Calculated properties

AlInGaTe3 [C2/m]
functional: PET-OMat-S (machine-learned potential)
remark: doubtful: the cell and its end members may not have kept one structure
mixing enthalpy with respect to C2/m In2GaTe3 and C2/m Al2GaTe3: -3.309 meV/atom